r²SCAN+rVV10 gives HBr on Si-CH3-terminated α-cristobalite SiO2(101) (4.9 Si-CH3 per nm²) (molecular adsorption, coverage 0.61 nm⁻²) a surface distortion energy of 0.03 eV, an adsorbate preparation energy of 0.01 eV, an interaction energy between the distorted adsorbate and distorted surface of -0.34 eV, a nonlocal correlation contribution to the adsorption energy (dispersion) of -0.13 eV, a change in zero-point energy upon adsorption of 0.05 eV and a highest harmonic wavenumber of the adsorbate of 2355 cm^-1.

r²SCAN+rVV10 predicts that aniline adsorbed on hydroxylated monoclinic HfO2(-111), with 2.3 terminal OH, 2.3 bridging OH and 2.3 H2O per nm² (molecular adsorption, coverage 0.76 nm⁻²) has a surface distortion energy of 0.26 eV, an adsorbate preparation energy of 0.04 eV, an interaction energy between the distorted adsorbate and distorted surface of -1.64 eV and a nonlocal correlation contribution to the adsorption energy (dispersion) of -0.45 eV.

r²SCAN+rVV10 predicts that PhSH adsorbed on hydroxylated α-Al2O3(0001), with 15.3 bridging OH per nm² (molecular adsorption, coverage 0.73 nm⁻²) has a surface distortion energy of 0.05 eV, an adsorbate preparation energy of 0.05 eV, an interaction energy between the distorted adsorbate and distorted surface of -0.87 eV and a nonlocal correlation contribution to the adsorption energy (dispersion) of -0.41 eV.

r²SCAN+rVV10 predicts that TiBr4 on Si(100)-(2×1) bearing an OH–H pair on every dimer in the same-side (non-alternating) arrangement along the row (molecular adsorption, coverage 0.85 nm⁻²) has a surface distortion energy of 0.22 eV, an adsorbate preparation energy of 0.56 eV, an interaction energy between the distorted adsorbate and distorted surface of -1.64 eV, a nonlocal correlation contribution to the adsorption energy (dispersion) of -0.45 eV, a change in zero-point energy upon adsorption of 0.01 eV and a highest harmonic wavenumber of the adsorbate of 368 cm^-1.